Calculated properties

gaseous TiCl3(O2CH)⁻, doublet, anion of: trichloro(formato)titanium | ωB97X-D3(BJ) | ZPE correction 0.742 eV | lowest normal-mode frequency (harmonic) 45 1/cm | highest vibrational frequency in the harmonic approximation 3024 1/cm
Al/Ni-terminated NiAl(110) with one outermost Al atom replaced by Ga | r2SCAN+rVV10 on rescaled rev-vdW-DF2 geometries (remark: the same calculation in rev-vdW-DF2 missed its lab check on pure metals) | Ga-on-Al defect formation energy E_f (chemical potentials: gas-phase GaH3 − 3/2 H2 for Ga, elemental solid for Al) -1.34 eV | energy of segregation from the corresponding site 4.2 Å deep to this site (negative if favorable) -0.35 eV
4H-silicon carbide (#186), Ta interstitial (Ta_i), 4H polytype, charge 0, spin 1/2, about C3v symmetry, nucleus: C with 4 Si at 1.87 to 1.89 Å, 5.03 Å from the atom with the most spin, mean of 3 alike | HSE06 | ¹³C hyperfine A-tensor eigenvalue closest to zero 11.0 MHz | middle principal component of the carbon-13 HFC tensor (ordered by magnitude) 11.1 MHz | largest-magnitude principal value of the ¹³C hyperfine tensor 12.7 MHz | part of the ¹³C hyperfine constant a_iso due to core-electron spin polarization -0.23 MHz
SrNiGe (Pnma), r2SCAN structure, axes b < a < c | LAK + Boltzmann transport with a constant mean free path (remark: the same calculation in r2SCAN missed its lab check; so anisotropic that a polycrystal's value can lie far from the mean) | ordinary RH (B ∥ a, B → 0, 295 K) -2.74 ×10⁻¹⁰ m³/C | weak-field ordinary Hall coefficient at 295 K with the magnetic field along the b axis -2.77 ×10⁻¹⁰ m³/C | initial slope dρ_H/dB of the ordinary Hall resistivity at 295 K for B ∥ c (negative if electron-like) -5.06 ×10⁻¹⁰ m³/C | directionally averaged low-field Hall coefficient R0 at T = 295 K -3.52 ×10⁻¹⁰ m³/C
S at the Σ7 (21-30)[0001] symmetric tilt grain boundary in hcp Ru, most stable site, one solute atom per 0.61 nm² | r2SCAN | shortest S-Ru distance from the solute 2.21 angstrom | q_Bader of the S solute -0.57 e | S solute Voronoi volume 13.7 Å³
Ni/H/Si(100)-(2×1) (single Ni adatom, one H per dimer atom) | transition-state theory on HSE06//r2SCAN+rVV10 with r2SCAN+rVV10's prefactor (remark: the same calculation in r2SCAN+rVV10 missed its lab check on barriers; the adatom is metastable, as it's lower once it enters or rearranges the surface; it lies within the top layers, so is no ordinary adatom) | hopping rate per path in the easiest direction at 25 °C 1e-07 s⁻¹ | hopping rate per path in the easiest direction at 100 °C 0.0011 s⁻¹ | hopping rate per path in the easiest direction at 250 °C 46 s⁻¹ | hopping rate per path in the easiest direction at 400 °C 17000 s⁻¹
L12 scandium trialuminide (#221), Ta on the Al site (Ta_Al) | PBEsol (remark: not checked against measurements) | ΔEf at a hydrostatic volume change ΔV/V0 = -1.5% 57 meV | ΔEf at a hydrostatic volume change ΔV/V0 = +1.5% -54 meV | formation energy relative to the unstrained crystal at -2% biaxial strain in the (001) plane, most stable orientation 14 meV | formation energy relative to the unstrained crystal at +2% biaxial strain in the (001) plane, most stable orientation -172 meV | change in defect formation energy at -1% strain under uniaxial stress along [100], most favorable orientation 2 meV | change in defect formation energy at +1% strain under uniaxial stress along [100], most favorable orientation -62 meV
GaAl7N8 (Cm), B on Al's site, an ordered alloy, on the 4b site with 4 N neighbours at a mean 1.89 Å, with the pure elements as reservoirs | rev-vdW-DF2 with HSE06 band edges (remark: not checked against measurements) | E_form (EF at midgap) 2.06 eV | most stable charge state with the Fermi level at midgap 0.00 e